Computed values

Compound & Symmetry & Case & Method & Energy relative to the unstrained cell [meV/atom] & Uniaxial stress, positive in tension [GPa] \\
\hline
sodium thallium indium bromide (Na$_2$TlInBr$_4$) & P2/m, no. 10 & +3% uniaxial strain along [100] & r2SCAN meta-GGA & 1.407 & 0.485 \\
SnSiC & P$\bar{3}$m1, no. 164 & -3% uniaxial strain along [1-100] & HSE06 hybrid DFT & 10.69 & -6.458 \\